Formula, Case, Method, Remark, Result
bare MgO(100), "reaction SiMe3(NMe2) → SiMe3* + NMe2* (dissociative adsorption), 1.41 nm² cell", r²SCAN+rVV10, the saddle covers only part of the step, Bader charge on the reacting Mg atom in the transition state 1.74 e; Bader charge on the reacting O atom in the transition state -1.72 e; Bader charge on the reacting Si atom in the transition state 2.99 e; Bader charge on the reacting N atom in the transition state -1.41 e
SiO₂(101) surface (α-cristobalite) bearing 4.9 OH/nm² as single silanols, "reaction O-Mg(C5H5)* + NH3 → O-Mg(NH2)* + CpH (co-reactant's ligand exchange; following O-H* + MgCp2 → O-Mg(C5H5)* + CpH; the grafted Mg is bonded to one O and one OH of the surface), 1.63 nm² supercell", r²SCAN+rVV10, -, Bader charge on the reacting Mg atom in the transition state 1.75 e; Bader charge on the reacting N atom in the transition state -1.33 e; Bader charge on the reacting H atom in the transition state 0.29 e